With rev-vdW-DF2//r²SCAN+rVV10, we obtain for the reaction [S]* + Ru(tmm)(CO)3 → [S]Ru(tmm)(CO)2* + CO (Ru(tmm)(CO)3 = tricarbonyl(trimethylenemethane)ruthenium) at a full inhibitor layer of butanethiol (bound by BuSH → C4H9* + S* + ½ H2; 2.7 per nm²), less one molecule per cell, on pristine W(110) (supercell area of 1.48 nm²) (remark: not checked against measurements; other bonds change too) an energy change of reaction from isolated reactants to adsorbed products of -2.23 eV.
Calculations on the reaction CH3CH2C(O)CHCHCHCH* → CH3CHC(O)CHCHCHCH* + H* on Ir(111) with RPBE//rev-vdW-DF2 yield a transition-state energy relative to the adsorbed reactant of 0.84 eV.
With PBE0-D3(BJ)//ωB97X-D3(BJ), we obtain for Cl⁻ production by DEA to gas-phase CuCl(PF₃) with Cu(PF₃) as the neutral fragment (remark: not checked against measurements) a reaction threshold energy from thermochemistry at 0 K of 1.38 eV.
Calculations on the gas-phase dissociative ionization e⁻ + HfF3(NH2) → HfF2(NH2) + F⁺ + 2 e⁻ with CCSD(T)//ωB97X-D3(BJ) (remark: not checked against measurements) yield a reaction threshold energy from thermochemistry at 0 K of 24.25 eV.
Calculations on (B, F) co-doped rutile TiO₂ with 1 B replacing Ti and 1 F replacing O in 8 formula units (most stable ordering identified (P1), optimized at zero stress, undistorted rutile axes labeled so that a ≤ b) with DFT (PBEsol) (remark: not checked against measurements; the cell is polar, so this may be a frozen ferroelectric's response; undoped rutile TiO2 comes out much too soft; includes local shifts around the defects) yield an ionic polarization P_ion (nominal charges) of 28.2 μC cm⁻².
With rev-vdW-DF2, we obtain for CH₃N(CH₃)CH₂C(CH₃)O on Ni-terminated δ-Ni₂Si(100), indexed with b < a < c a minimum bond length from adsorbed-species carbon to surface nickel of 2.10 angstrom, a minimum bond length from adsorbed-species oxygen to surface nickel of 1.92 angstrom, a minimum bond length from adsorbed-species nitrogen to surface nickel of 2.04 angstrom, a maximum C-C bond length within the adsorbate of 1.53 angstrom, a C-O bond length of the adsorbed species of 1.29 angstrom and a C-N bond length of the adsorbed species of 1.49 angstrom.
Calculations on the point defect Pdᵢ in ZB InAs with DD-RSH-CAM (remark: a lower state may be missing; a further charge may be stable; a charge may not be stable; this method missed its lab check) yield a maximum stable charge state, q_max of 1 e and a q_min (lowest stable charge state) of 0.00 e.
With r2SCAN meta-GGA, we obtain for an O atom (neighbours Ga at 1.84 Å (which has 4 O), Ga at 1.88 Å (3 O), Ga at 1.94 Å (4 O); 2.72 Å from the defect) at an O vacancy (charge +1; the missing O was bonded to 2 In and 1 Ga; nearest metals Ga at 1.8 Å, In at 2.3 Å, In at 2.6 Å, Zn at 2.7 Å and Ga at 3.1 Å) in amorphous InGaZnO₄ with a low mass density of 4.75 g cm⁻³ (remark: a learned potential made the glass; this form is never the stable one in HSE06) a N_s↑ − N_s↓ in the atom's PAW sphere of 0.007 electrons and an atomic p spin population (PAW sphere) of 0.053 electrons.
With r²SCAN+rVV10, we obtain for vacancy-compensated Al-doped Pca2₁ Hf₀.₅Zr₀.₅O₂, Al on 6.25% of cation sites and vacancies on 1.56% of O sites (fully relaxed, one Hf₁₅Zr₁₅Al₂O₆₃ special quasirandom structure (SQS), single-domain, x_1 along the long axis and x_3 along P, with P referenced to fluorite) (remark: not checked against measurements) an elastic stiffness coefficient c11 (Voigt notation) of 329 GPa, an elastic stiffness coefficient c22 (Voigt notation) of 392 GPa, an elastic stiffness coefficient c33 (Voigt notation) of 398 GPa, an elastic stiffness coefficient c23 (Voigt notation) of 132 GPa, an elastic stiffness coefficient c13 (Voigt notation) of 99 GPa and an elastic stiffness coefficient c12 (Voigt notation) of 130 GPa.
Calculations on one H2 molecule in non-crystalline SiO₂ with 1 mol of OH per 6 mol of Si (simulation cell Si₃₆O₇₅H₆) (passing through one cell's bottleneck ring (9 Si, 9 O), centered 1.75 Å from the nearest glass atom before insertion, nearest contact H···H = 2.06 Å) with r²SCAN+rVV10 (remark: not checked against measurements; the glass is a bond-switching model) yield an activation energy of permeability (peak of the lowest-barrier path across the glass, gas-phase reference) of 0.30 eV, an energy barrier for diffusion along the easiest path through the glass (highest point minus lowest-energy site) of 0.44 eV and a zero-point contribution to the permeation barrier of 0.13 eV.
With DFT-LDA, we obtain for a vdW stack of 4 MoS₂ monolayers in AbA/BcB/AbA/BaB registry (sites labeled bottom to top, uppercase for anions and lowercase for cations) (remark: not checked against measurements) a lattice constant a (taken from the isolated layer and kept fixed) of 3.120 angstrom, an out-of-plane potential difference (top minus bottom, in vacuum) of -1.0 mV and a 2D sheet polarization normal to the plane (positive toward the top) of -0.009 pC/m.
With ωB97X-D3(BJ), we obtain for an intermediate of the gas-phase ligand exchange HfCl4 + Al(N(CH3)2)3 → Hf(N(CH3)2)Cl3 + Al(N(CH3)2)2Cl (singlet, with both the reactant and the product bonds) a molar entropy at 298 K and 1 bar referenced to the isolated reactants of -193.1 J/(mol K), a d(Hf–N) of the additional bond between the reactants of 2.36 angstrom, a Mayer bond order for the additional inter-reactant Hf-N bond of 0.49 and a Σq_Hirshfeld (atoms of reactant 1) of -0.17 e.
Calculations on a Ga₂Se₃ monolayer in the α-In₂Se₃ structural family (biaxial strain of +4%, optimized from a polar starting geometry, lower metal four-coordinate and upper metal six-coordinate) with r2SCAN meta-GGA (remark: not checked against measurements; another form is lower than the polar one) yield a valence-band maximum (VBM) vs. vacuum above the slab of -6.620 eV and an E_CBM − E_vac (top side) of -5.509 eV.
Calculations on removal of one neutral oxygen atom from gaseous ReO₂(NH₂)⁻ to leave ReO(NH₂)⁻ with ωB97M-V//ωB97X-D3(BJ) (remark: not checked against measurements; a ground state's spin is unsure) yield an energy change on dissociation at 0 K of 7.27 eV.
With transition-state theory on r²SCAN+rVV10, we obtain for the reaction O-H* + SiH3Cl → O-SiH2Cl* + H2 on methyl-functionalized amorphous SiO₂ (model of SiOCH) with 2.8 Si-CH₃/nm² and 1.4 OH/nm² (1.45 nm² surface unit cell, gas-phase pressure of 10 Pa) (remark: this method missed its lab check on sticking probabilities; one patch of a glass that a learned potential made; the slab may have a lower form; with estimated vibrations) a lg(r_net / s⁻¹) per site, competing pathways excluded, T = 150 °C of -11.9, a lg(r_net / s⁻¹) per site, competing pathways excluded, T = 250 °C of -9.6, a lg(r_net / s⁻¹) per site, competing pathways excluded, T = 350 °C of -8.0 and a lg(r_net / s⁻¹) per site, competing pathways excluded, T = 450 °C of -6.8.
With r²SCAN+rVV10, we obtain for single Li atom on S-deficient freestanding monolayer 1T-TiS₂, one S atom removed from the top surface (deposited from above, final relaxed position) a Bader charge of Li of 0.91 e, a Hirshfeld moment on Li of 0.00 Bohr magnetons, a spin moment of the whole cell (N↑ − N↓) of 3 Bohr magnetons and a shortest Li-S distance of 2.36 angstrom.